At the transition-state theory on r²SCAN+rVV10 level, Mo(CO)6 adsorbed on a full inhibitor layer of pivalic acid (bound by tBuCOOH + OH* → C5H9O2* + H2O; 2.8 per nm²), less one molecule per cell, on amorphous SiO2 with 4.1 OH/nm² (surface cell area 1.45 nm²) (remark: not checked against measurements; one patch of a glass that a learned potential made; the slab has a lower form; with estimated vibrations) shows an Arrhenius E_des for intact molecular desorption at 250 °C of 0.55 eV, a log10(ν_des / s⁻¹) for desorption of the intact molecule at 250 °C of 16.4, a log10 of the rate coefficient for molecular desorption in s⁻¹ at 150 °C of 9.8, a log10 of the rate coefficient for molecular desorption in s⁻¹ at 250 °C of 11.1 and a log10 of the rate coefficient for molecular desorption in s⁻¹ at 350 °C of 11.9.
According to transition-state theory on r²SCAN+rVV10, WOCl4 adsorbed on non-crystalline Si3N4 with 4.3 surface NH2 and 4.3 surface NH per square nanometer (surface cell area 1.16 nm²) (remark: not checked against measurements; includes a surface proton's move; one patch of a glass that a learned potential made; the slab has a lower form) has an Arrhenius E_des for intact molecular desorption at 250 °C of 1.87 eV, a log10(ν_des / s⁻¹) for desorption of the intact molecule at 250 °C of 18.5, a log10 of the rate coefficient for molecular desorption in s⁻¹ at 150 °C of -3.7, a log10 of the rate coefficient for molecular desorption in s⁻¹ at 250 °C of 0.5, a log10 of the rate coefficient for molecular desorption in s⁻¹ at 350 °C of 3.4 and a log10 of the rate coefficient for molecular desorption in s⁻¹ at 450 °C of 5.5.
According to transition-state theory on rev-vdW-DF2//r²SCAN+rVV10, bis(ethylcyclopentadienyl)ruthenium adsorbed on a full inhibitor layer of 1,2-ethanedithiol (bound by ethanedithiol → C2H5S2* + ½ H2; 3.2 per nm²) on bare Ru(0001) (1.57 nm² cell) (remark: not checked against measurements; with estimated vibrations) has an Arrhenius E_des for intact molecular desorption at 250 °C of 0.55 eV, a log10 of the rate coefficient for molecular desorption in s⁻¹ at 150 °C of 11.7 and a log10 of the rate coefficient for molecular desorption in s⁻¹ at 250 °C of 12.9.
At the transition-state theory on r²SCAN+rVV10 level, bis(cyclopentadienyl)cobalt adsorbed on bare (110) face of tungsten (surface cell area 1.13 nm²) (remark: the adsorbed molecule has a nearly broken bond) shows an Arrhenius E_des for intact molecular desorption at 250 °C of 4.15 eV, a log10(ν_des / s⁻¹) for desorption of the intact molecule at 250 °C of 19.4, a log10 of the rate coefficient for molecular desorption in s⁻¹ at 150 °C of -30.1, a log10 of the rate coefficient for molecular desorption in s⁻¹ at 250 °C of -20.6, a log10 of the rate coefficient for molecular desorption in s⁻¹ at 350 °C of -14.2 and a log10 of the rate coefficient for molecular desorption in s⁻¹ at 450 °C of -9.6.
At the transition-state theory on HSE06-D3(BJ)//r²SCAN+rVV10 level, Mo(CO)6 adsorbed on a full inhibitor layer of acetic acid (bound by AcOH + OH* → C2H3O2* + H2O; 5.4 per nm²) on amorphous Al2O3 with 7.2 OH/nm² (surface cell area 1.11 nm²) (remark: not checked against measurements; one patch of a glass that a learned potential made; the reference layer relaxed to a lower form; the slab has a lower form; with estimated vibrations) shows an Arrhenius E_des for intact molecular desorption at 250 °C of 0.44 eV, a log10 of the rate coefficient for molecular desorption in s⁻¹ at 150 °C of 11.2, a log10 of the rate coefficient for molecular desorption in s⁻¹ at 250 °C of 12.2 and a log10 of the rate coefficient for molecular desorption in s⁻¹ at 350 °C of 12.9.